DFT results

According to r²SCAN+rVV10, the reaction O-H* + O-HfCl3* → (O)2HfCl2* + HCl (later ligand exchange; following O-H* + HfCl4 → O-HfCl3* + HCl; the grafted Hf is bonded to one O and one OH of the surface) on amorphous InGaZnO4 with 6.9 OH per nm² (1.16 nm² cell) (remark: not checked against measurements; one patch of a glass that a learned potential made) has a ΔE_rxn (separated products) of 1.57 eV and an energy change of reaction to the separated products at the most favorable site identified of 1.52 eV.

At the PBE0-D3(BJ) level, gaseous [V(SH)4]2 (remark: a ground state's spin is unsure) shows a r_min(V–S), centre to ligand of 2.230 Å, a r_max(V–S), central atom to ligand of 2.629 Å, an intrinsic atomic orbital (IAO) charge of the central V atom of 0.95 e, a Bader charge of the central V atom of 1.64 e and a d(M···M), M = central atom of 3.091 Å.